Calculated properties

Task: estimate the HSE06 result for LaCuI4 [I41/a].
Answer: calculated band gap 2.9 eV

Task: estimate the r2SCAN+rVV10, against HSE06's band edges result for a P_S center in indium aluminum sulfide InAlS3 [Cmc21, No. 36] (remark: relaxed again to a b axis 8% shorter than its try's).
Answer: defect's acceptor level, above the valence-band top 1.22 eV and defect's deepest level, from the nearer band edge 1.22 eV

Task: estimate the PBEsol result for nordenskiöldine (CaSnB2O6).
Answer: calculated band gap 3.9 eV

Q: What does learned potential, on a structure that it relaxed and DFT didn't give for a (001)-oriented ZrAsP surface [P4/nmm, No. 129]?
A: The adsorption energy of H by a learned potential, which relaxed the structure is -0.39 eV, the adsorption energy of OH by a learned potential, which relaxed the structure is 0.22 eV and the adsorption energy of H less that of OH by a learned potential, which relaxed the structure is -0.61 eV.

Task: estimate the HSE06 result for BaSn(BO3)2 [R-3].
Answer: calculated band gap 5.7 eV

Task: estimate the r2SCAN+U result for double perovskite MoMnBa2O6.
Answer: calculated least direct gap 1.53 eV

Q: What does r²SCAN give for the Re-Pd-Ag compound Re2Pd2Ag [P-3m1, No. 164]?
A: The elongation of the equilibrium shape is 1, the flatness of the equilibrium shape is 1.53, the formation energy of a 5 nm particle is 0.211 eV per atom and the share of the equilibrium shape on {0001} is 44 %.

Q: What does r²SCAN give for La3Ge2N6 [I4/mmm]?
A: The formation energy is -0.8 eV per atom.